Computed values

Q: What does r2SCAN + T-matrix and Boltzmann transport give for a Ru-for-Si substitution (Ru(Si)) in β-SiC (neutral, 1e20 defects/cm³) (remark: this method missed its lab check)?
A: The mean phonon-defect scattering rate (2 THz) is 0.73 ns⁻¹, the mean phonon-defect scattering rate (3 THz) is 8.4 ns⁻¹, the mean phonon-defect scattering rate (4 THz) is 230 ns⁻¹, the mean phonon-defect scattering rate (6 THz) is 87 ns⁻¹, the mean phonon-defect scattering rate (8 THz) is 66 ns⁻¹ and the mean phonon-defect scattering rate (12 THz) is 73 ns⁻¹.